DFT results

Within r2SCAN, trigonal Bi₂Se (P-3m1, #164) (+3% biaxial strain in the (10-10) plane, other dimensions held) is found to have a direction-averaged in-plane stress σ_ip (positive for tension) of 1.731 GPa.

orthorhombic W₂MoO₉ (Cmmm, #65) (+2.25% biaxial strain in the (001) plane) was studied in PBE, where its direction-averaged in-plane stress σ_ip (positive for tension) equals 8.985 GPa.

hexagonal CaCu₅ (P6/mmm, #191) (-0.5% biaxial strain in the (11-20) plane) was studied in PBEsol (remark: doubtful), where its direction-averaged in-plane stress σ_ip (positive for tension) equals -0.740 GPa.

Within PBEsol, tetragonal BaSr₂Nb₃O₉ (P4/mmm, #123) (-0.75% biaxial strain in the (001) plane) is found to have a direction-averaged in-plane stress σ_ip (positive for tension) of -3.034 GPa.

Within r2SCAN, monoclinic ordered Ga₀.₅Al₀.₅Sb (C2/m, #12) (+2% biaxial strain in the (001) plane, other dimensions held) is found to have a direction-averaged in-plane stress σ_ip (positive for tension) of 2.832 GPa.

orthorhombic ordered PbHf₀.₈Zr₀.₂O₃ (Cmm2, #35) (+2% biaxial strain in the (001) plane, other dimensions held) was studied in PBE, where its direction-averaged in-plane stress σ_ip (positive for tension) equals 5.392 GPa.

tetragonal K₂Zn₆O₇ (P4₂/mnm, #136) (-2.4% biaxial strain in the (001) plane, other dimensions held) was studied in r2SCAN, where its direction-averaged in-plane stress σ_ip (positive for tension) equals -5.925 GPa.

cubic ZnCuRh₄O₈ (F-43m, #216) (-3.6% biaxial strain in the (111) plane, other dimensions held) was studied in PBE (remark: doubtful), where its direction-averaged in-plane stress σ_ip (positive for tension) equals -15.59 GPa.

Within PBE, trigonal HfSiC₂ (P3m1, #156) (+1.5% biaxial strain in the (0001) plane) is found to have a direction-averaged in-plane stress σ_ip (positive for tension) of 4.727 GPa.

Within PBE, rhombohedral Ba₄HfO₆ (R-3c, #167) (+1% biaxial strain in the (0001) plane, other dimensions held) is found to have a direction-averaged in-plane stress σ_ip (positive for tension) of 1.656 GPa.

Within PBE, Ni3Fe (C2/m) (+1% biaxial strain in the (001) plane, other dimensions held) is found to have a direction-averaged in-plane stress σ_ip (positive for tension) of 4.138 GPa.

Within r2SCAN, LaYPt4Ga4 (P4mm) (+2% biaxial strain in the (001) plane) is found to have a direction-averaged in-plane stress σ_ip (positive for tension) of 0.907 GPa.

Within PBEsol, tetragonal CuZnCr₄O₈ (I-4m2, #119) (+2.4% biaxial strain in the (100) plane) (remark: doubtful) is found to have a direction-averaged in-plane stress σ_ip (positive for tension) of 6.433 GPa.

Within PBE, trigonal ScLuO₃ (P3m1, #156) (+3.6% biaxial strain in the (0001) plane) is found to have a direction-averaged in-plane stress σ_ip (positive for tension) of 9.302 GPa.

CdSnO3 (C2/m) (-3.6% biaxial strain in the (001) plane, other dimensions held) was studied in PBEsol, where its direction-averaged in-plane stress σ_ip (positive for tension) equals -10.14 GPa.

rhombohedral ordered Ge₁.₅Si₁.₅N₄ (R3, #146) (-1% biaxial strain in the (10-10) plane) was studied in PBEsol, where its direction-averaged in-plane stress σ_ip (positive for tension) equals -4.535 GPa.

monoclinic Li₂MnFeO₄ (P2, #3) (-1.5% biaxial strain in the (001) plane) was studied in PBE (remark: doubtful), where its direction-averaged in-plane stress σ_ip (positive for tension) equals -3.312 GPa.

trigonal Sn₂GeSeTe₂ (P-3m1, #164) (+1.6% biaxial strain in the (0001) plane, other dimensions held) was studied in BLYP, where its direction-averaged in-plane stress σ_ip (positive for tension) equals 1.309 GPa.

Within PBE, orthorhombic Ag₁₁CuSn₄ (Pmm2, #25) (+2.4% biaxial strain in the (001) plane, other dimensions held) is found to have a direction-averaged in-plane stress σ_ip (positive for tension) of 3.601 GPa.

monoclinic ordered Ge₀.₂₅Si₀.₇₅ (Pm, #6) (-3% biaxial strain in the (001) plane) was studied in PBE, where its direction-averaged in-plane stress σ_ip (positive for tension) equals -6.572 GPa.

trigonal Zn₃SSeTe (P3m1, #156) (+3% biaxial strain in the (11-20) plane, other dimensions held) was studied in PBE, where its direction-averaged in-plane stress σ_ip (positive for tension) equals 3.417 GPa.

trigonal Sb₂STe₂ (P3m1, #156) (-3.6% biaxial strain in the (0001) plane, other dimensions held) was studied in PBE+D3(BJ), where its direction-averaged in-plane stress σ_ip (positive for tension) equals -4.625 GPa.

Within PBE, Sc5InN6 (C2/m) (+1% biaxial strain in the (001) plane, other dimensions held) is found to have a direction-averaged in-plane stress σ_ip (positive for tension) of 4.366 GPa.

monoclinic Hg₆Si₂O₇ (C2/m, #12) (+2% biaxial strain in the (010) plane, other dimensions held) was studied in PBEsol, where its direction-averaged in-plane stress σ_ip (positive for tension) equals 4.878 GPa.

tetragonal ordered Hf₀.₅Zr₀.₂₅Ti₀.₂₅O₂ (P-42m, #111) (-1.5% biaxial strain in the (001) plane, other dimensions held) was studied in LDA, where its direction-averaged in-plane stress σ_ip (positive for tension) equals -9.874 GPa.

orthorhombic SnF₂Br₂ (Cmmm, #65) (-2.4% biaxial strain in the (010) plane) was studied in r²SCAN+D3(BJ), where its direction-averaged in-plane stress σ_ip (positive for tension) equals -3.530 GPa.

Within PBEsol, alpha-GeTe (R3m, #160) (-2.4% biaxial strain in the (10-10) plane, other dimensions held) is found to have a direction-averaged in-plane stress σ_ip (positive for tension) of -3.161 GPa.

Within PBE, Pt2NCl (P42) (+1.5% biaxial strain in the (001) plane) (remark: doubtful) is found to have a direction-averaged in-plane stress σ_ip (positive for tension) of 1.704 GPa.

orthorhombic Co₂PtPd (Pmmm, #47) (-0.75% biaxial strain in the (001) plane) was studied in EAM (force field), where its direction-averaged in-plane stress σ_ip (positive for tension) equals -2.291 GPa.

Within PBEsol, monoclinic ordered CsGeBr₁.₅I₁.₅ (Cm, #8) (-2.4% biaxial strain in the (001) plane) is found to have a direction-averaged in-plane stress σ_ip (positive for tension) of -1.124 GPa.

Within PBEsol, hexagonal RbMgF₃ (P6₃/mmc, #194) (+2.4% biaxial strain in the (0001) plane, other dimensions held) is found to have a direction-averaged in-plane stress σ_ip (positive for tension) of 3.055 GPa.